We ran PET-OMat-S (machine-learned potential) on ordered MgSiP1.5Sb0.5 (space group C2, No. 5) and found that its energy of formation is -0.30 eV/atom. When LiAlPb2O6 (space group R3, No. 146) is calculated with HSE12+SOC, the calculated band gap is 2.45 eV. We ran r²SCAN+D3(BJ)+SOC on BaSrMg4 (space group Imm2) and found that its calculated band gap is 0.00 eV. When F (space group I4/m) (at 1 GPa) is calculated with PBEsol+D3(BJ), the calculated smallest direct gap is 2.428 eV. We ran HSE06+D3(BJ) on ordered In0.25Ga0.75Te0.5Se0.5 (space group R3m, No. 160) and found that its calculated smallest direct gap is 0.828 eV, its hole mass (harmonic mean over directions) is 0.199 m_e, its shear modulus (Hill average) is 21.79 GPa, its Young's modulus (Hill average) is 53.70 GPa, its elastic constant C11 is 86.17 GPa and its elastic constant C12 is 23.26 GPa. In experiments on TiRu (Pm-3m), the band gap is 0 eV (B2, a metal, no gap). We ran WC on CsCl-type TiRu and found that its calculated band gap is 0.00 eV. When Hf2NbN2 (space group R3m) is calculated with r2SCAN meta-GGA, the resistivity from phonons at 300 K (in the basal plane) is 59.67 μΩ cm, the resistivity from phonons at 300 K (along c) is 62.55 μΩ cm, the electron-phonon coupling constant λ is 0.457 and the electrons' mean free path at 300 K is 4.633 nm. When K2Na2OSe (space group P4mm) (-1.6% biaxial strain in the (100) plane) is calculated with DFT (PBEsol), the energy relative to the unstrained cell is 2.337 meV/atom and the mean in-plane stress, positive in tension is -1.084 GPa.